compound & space group & system & theory & remark & result \\
\hline
clean Si(001)-2×1 & - & gain peak (mostly the symmetric Si-H stretch of SiH2 bonded to two Si) in the infrared difference spectrum (after less before, reacting groups only, field normal to the surface, 20 cm-1 line width) of the step SiH2(g) → SiH2* (at the two atoms of one dimer (bare Si and bare Si)), 2.4 nm² cell & r²SCAN+rVV10 & the product may have lower forms & wave number (harmonic) 2198 cm-1 \\
CH$_3$CHCH$_3$* → CH$_3$CCH$_3$* + H* on N/Ti-terminated TiN(100) & - & - & harmonic transition-state theory on optB88-vdW//rev-vdW-DF2 & the same calculation in rev-vdW-DF2 missed its lab check on barriers & log10 k$_{fwd}$ (s⁻¹) at 200 °C -3.7; log10 k$_{fwd}$ (s⁻¹) at 300 °C -0.7; log10 k$_{fwd}$ (s⁻¹) at 400 °C 1.5; log10 k$_b$ (s⁻¹ per site, unit coverages) at 300 °C 12.1 \\
amorphous InGaZnO$_4$ & - & O atom (bonded to 2 In and 1 Ga; 3.59 Å from the defect) at an O vacancy (charge +2; the missing O was bonded to 2 In and 2 Zn; nearest metals Zn at 2.2 Å, In at 2.3 Å, In at 2.4 Å, Zn at 2.5 Å and Zn at 3.4 Å) & r²SCAN & not checked against measurements; a learned potential made the glass; without the cell's charged background, about 0.2 eV higher per unit of positive charge; with the core hole its sign may differ & O 1s binding energy shift in the initial-state approximation, relative to the O mean in the pristine film -0.43 eV; change in the atom's initial-state O 1s binding energy on introducing the defect 0.16 eV \\
the reaction SiH2Br2* → SiH2Br* + Br* on Si-terminated Mo3Si(110) & - & - & r²SCAN+rVV10//rev-vdW-DF2 & the same calculation in rev-vdW-DF2 missed its lab check; it probably has a faster way to split & reaction barrier measured from the adsorbed reactant 0.23 eV; TS energy vs. gas-phase reactant -1.56 eV \\
slab model of the monoclinic HfO$_2$ (110) surface (P21/c, free-standing, 5 cation layers) & - & clean slab & one-shot HSE06 on r²SCAN+rVV10 orbitals and geometries & not checked against measurements; the k-mesh can miss a band edge & electron affinity (EA) from the bulk conduction band minimum, higher-vacuum-level face 1.24 eV; electron affinity χ of the lower-E$_{vac}$ face, referenced to the bulk conduction band minimum 1.20 eV \\
Hf2Si & I4/mcm & Cl on Si's site & LAK + defect scattering theory & not checked against measurements & orientationally averaged specific residual resistivity (dilute limit) 18.5 μΩ cm per at.% \\
Pca2_1 HfO$_2$:Mo with 6.25% Mo and 3.12% charge-compensating vacancies, both on the cation sublattice & - & fully relaxed, single Hf$_{29}$Mo$_2$O$_{64}$ SQS & r²SCAN+rVV10 & - & effective coordination number (ECN) of Mo 5.5; average bond length l$_{av}$ of Mo 1.922 Å; effective coordination number (ECN) of Hf 6.7; average bond length l$_{av}$ of Hf 2.126 Å; effective coordination number (ECN) of O 3.2; average bond length l$_{av}$ of O 2.104 Å \\
a-TiO$_2$ & - & one Ne atom & PBE0-D3(BJ) on r²SCAN+rVV10 geometries & not checked against measurements; a learned potential made the glass; in some cells the barrier is only a lower bound for its path, or the top is approximate, as no saddle converged & median E$_a$ for permeation (highest transition state on the easiest route through the glass vs. the free gas, n = 5 cells) 2.11 eV; overall diffusion barrier along the optimal minimum-energy path (MEP) through the glass, referenced to the lowest-energy site (5-cell median) 1.81 eV \\
EtCp(ads) → cyclo[C(CHCH$_3$)CHCHCHCH](ads) + H(ads) on Ni(111) & - & - & r²SCAN+rVV10//rev-vdW-DF2 & the same calculation in rev-vdW-DF2 missed its lab check & reaction barrier measured from the adsorbed reactant 0.36 eV \\
reaction TaCp(CO)2* → TaCp(CO)* + CO* on Si-terminated TaSi2(10-12) & - & - & harmonic transition-state theory on r²SCAN+rVV10//rev-vdW-DF2 & the same calculation in rev-vdW-DF2 missed its lab check on barriers; the surface itself rearranges; the barrier may be too low, as DFT didn't follow the whole path & log10 k$_{fwd}$ (s⁻¹) at 200 °C 6.6; log10 k$_{fwd}$ (s⁻¹) at 300 °C 7.8; log10 k$_{fwd}$ (s⁻¹) at 400 °C 8.7; log10 k$_b$ (s⁻¹ per site, unit coverages) at 300 °C 2.2 \\
MgLaSi$_2$ & I4$_1$/amd & structure optimized with r2SCAN & r²SCAN + Boltzmann transport with a constant mean free path & this method missed its lab check; the bands' parts of the mean Hall coefficient nearly cancel, so unequal scattering could change even its sign; so anisotropic that a polycrystal's value can lie far from the mean & 295 K ordinary Hall coeff. (low field, B along a, − for electrons, + for holes) -2.37 ×10⁻¹⁰ m³/C; ordinary Hall coefficient R$_0$ in the low-field limit (T = 295 K, H ∥ c, negative for electrons) -3.09 ×10⁻¹⁰ m³/C; ordinary R$_H$ at 295 K (low-field limit, directional average, negative if electron-like) -2.61 ×10⁻¹⁰ m³/C \\
stack of α-In2Se3-type Ga2Se3 (fourfold side up), α-In2Se3-type Ga2Se3 (fourfold side down) and α-In2Se3-type Ga2Se3 (fourfold side up) (bottom to top) in AcBbA BcCaB CbAaC stacking & - & stacking notation starts at the bottom, capitals mark anions & r²SCAN+rVV10 & not checked against measurements & in-plane lattice parameter a constrained to the monolayer value 3.776 Å; magnitude of the electrostatic potential step across a lone α-In2Se3-type Ga2Se3 layer on this lattice 1.285 V; binding energy per pair of adjacent layers 16.19 meV/Å²; potential step (top vacuum minus bottom vacuum) 1308.1 mV; OOP 2D polarization (positive when pointing up) 11.582 pC/m \\
hydroxylated (101) surface of α-cristobalite SiO$_2$, 4.9 OH nm⁻², all single silanols & - & reaction O-Sn(NMe2)3* + O3 → O-Sn(NMe2)2(NMeCH2-OOOH)* (oxidant's insertion; following O-H* + Sn(NMe2)4 → O-Sn(NMe2)3* + HNMe2; the grafted Sn is bonded to one O of the surface), 1.63 nm² surface cell & RPBE//r²SCAN+rVV10 & not checked against measurements; an electron probably moves on adsorption; the surface has already gained unpaired spins & binding energy before reaction (negative if bound) -0.07 eV \\
clean germanium (001) surface with a 2×1 reconstruction & - & neutral Sn atom on Ge's site, 1.28 nm² surface cell & r²SCAN+rVV10 & this method missed its lab check; includes a rearrangement of the surface & segregation energy from the ninth to the third atomic layer (under a dimer row), negative if favourable -0.13 eV \\
hexagonal lanthanum oxide & P$\bar{3}$m1 & Zn hopping between interstitial positions, path: the lowest for long-range travel within one plane, charge 0 & HSE & not checked against measurements & ΔP$_{min}$, lowest principal value of the transition-state elastic dipole tensor less the orientational average of the ground-state one (P > 0 for expansion) 2.1 eV; middle eigenvalue of ΔP = P$_{saddle}$ − ⟨P$_{ground}$ state⟩, with ⟨ ⟩ the average over orientations (positive for lattice expansion) 12.3 eV; largest eigenvalue of ΔP$_{ij}$ = P$_{ij}$(saddle) − ⟨P$_{ij}$(ground state)⟩ averaged over orientations (positive for lattice expansion) 22.5 eV \\
gas-phase reaction GeH3(iPr) → GeH2 + C3H8 & - & - & r²SCAN-D4//PBE0-D3(BJ) & not checked against measurements & reaction enthalpy at 298 K 144.5 kJ mol⁻¹ \\